YFe<sub>4</sub>Co<sub>8</sub> in I4/mmm, #139, transition: Curie by LDA linear response, mean field → Curie temperature T<sub>C</sub> in the mean-field approximation (linear-response method) 1654 K